{"compound": "an O vacancy near the interface of HfO2/SiO2 on Si(001)", "system": "1.1 Å into the amorphous HfO2 from interface 2, the first interface of SiO2 with HfO2, total charge 0, reaction: the O vacancy + H2 → 2 H on its cations", "method": "r²SCAN", "remark": "one path at one site in one model; the start was held apart, and is no minimum; the H2 is bound to the site; a doubtful saddle; no saddle lies above both ends; not checked against measurements", "activation energy of the forward reaction [eV]": 0.00}
{"compound": "Si-O• near SiO2/Si(001) (model 2)", "system": "3.4 Å into the amorphous SiO2 from interface 2, total charge 0, reaction: O-H → bare O + H in a nearby bond", "method": "HISS", "remark": "one path at one site in one model; an end point may not be fully relaxed; not checked against measurements", "activation energy of the forward reaction [eV]": 3.89}